DFT results

[PBEsol (partly with r2SCAN force constants) + T-matrix and Boltzmann transport] bixbyite indium oxide, lithium incorporated on the indium sublattice, In site of C2 symmetry, charge state +1, 1 unpaired electrons, carrier scattering excluded (remark: the same calculation in r2SCAN missed its lab check on dopants that give free carriers; the defect's scattering is probably a little low; leaves out scattering by the defect's spin or reorientation): lattice heat conductivity for 1 × 10¹⁷ defects per cubic centimetre at 300 K = 12.8 W m⁻¹ K⁻¹, phonon heat conductivity for 1 × 10¹⁸ defects per cubic centimetre at 300 K = 12.7 W m⁻¹ K⁻¹, phononic thermal conductivity at 300 K with 1 × 10¹⁹ defects per cubic centimetre = 12.1 W m⁻¹ K⁻¹, phononic thermal conductivity at 300 K with 1 × 10²⁰ defects per cubic centimeter = 8.98 W m⁻¹ K⁻¹
[r2SCAN + T-matrix and Boltzmann transport] diamond cubic Si (space group Fd-3m), S on Si's site, neutral (remark: this method missed its lab check; rough, as its electronic state depends on the k-points; sensitive to a small gap between the defect's levels): lattice heat conductivity for 1 × 10¹⁷ defects per cubic centimetre at 300 K = 164 W m⁻¹ K⁻¹, phonon heat conductivity for 1 × 10¹⁸ defects per cubic centimetre at 300 K = 156 W m⁻¹ K⁻¹, phononic thermal conductivity at 300 K with 1 × 10¹⁹ defects per cubic centimetre = 121 W m⁻¹ K⁻¹, phononic thermal conductivity at 300 K with 1 × 10²⁰ defects per cubic centimeter = 58.4 W m⁻¹ K⁻¹
[PBEsol (partly with r2SCAN force constants) + T-matrix and Boltzmann transport] 4H-SiC (space group P63mc), interstitial As, 4H polytype, charge +5, no free-carrier scattering, averaged over directions (remark: the same calculation in r2SCAN missed its lab check on dopants that give free carriers; the defect's scattering is probably a little low; from a small supercell, whose images affect the defect strongly): lattice heat conductivity for 1 × 10¹⁷ defects per cubic centimetre at 300 K = 424 W m⁻¹ K⁻¹, phonon heat conductivity for 1 × 10¹⁸ defects per cubic centimetre at 300 K = 409 W m⁻¹ K⁻¹, phononic thermal conductivity at 300 K with 1 × 10¹⁹ defects per cubic centimetre = 319 W m⁻¹ K⁻¹, phononic thermal conductivity at 300 K with 1 × 10²⁰ defects per cubic centimeter = 157 W m⁻¹ K⁻¹
[PBEsol (partly with r2SCAN force constants) + T-matrix and Boltzmann transport] zinc-blende gallium arsenide, tin incorporated on the arsenic sublattice, defect charge +1, spin moment 2 μ_B, concentration 1·10²⁰ cm⁻³, neglecting scattering by free electrons and holes (remark: the same calculation in r2SCAN missed its lab check on dopants that give free carriers; the defect's scattering is probably a little low; leaves out scattering by the defect's spin or reorientation; rough, as its electronic state depends on the k-points): κ_lat at 300 K with boundary scattering (L = 20 nm) = 4.69 W m⁻¹ K⁻¹, κ_lat at 300 K with boundary scattering (L = 100 nm) = 8.72 W m⁻¹ K⁻¹, κ_lat at 300 K with boundary scattering (L = 1000 nm) = 14.8 W m⁻¹ K⁻¹